Simulation summary

rhombohedral MoSeS (space group R3m, no. 160), (01$\bar{1}$8) surface / r2SCAN+D4 (remark: may be polar) / surface energy: 0.88 J/m2
Ti4Fe2As3 (space group Amm2), (140) surface / r2SCAN / surface energy: 1.61 J/m2
geversite (PtSb$_2$), (100) surface / r2SCAN / surface energy: 0.84 J/m2
monoclinic Na$_3$Mg$_2$SbO$_6$ (space group C2/m, no. 12), (10$\bar{1}$) surface / r2SCAN+rVV10 / surface energy: 1.11 J/m2
tetragonal MnAl$_2$Si (space group P4$_2$/mnm, no. 136), (111) surface, ISPIN = 1 / r2SCAN / surface energy: 1.66 J/m2
tetragonal SrY$_4$Mg$_5$ (space group P4/mmm, no. 123), (001) surface / r2SCAN / surface energy: 0.67 J/m2
Zr2AlN (space group P63/mmc), (10-10) surface / r2SCAN / surface energy: 1.61 J/m2
monoclinic Na$_2$Ti$_6$O$_{13}$ (space group C2/m, no. 12), (100) surface / r2SCAN / surface energy: 0.72 J/m2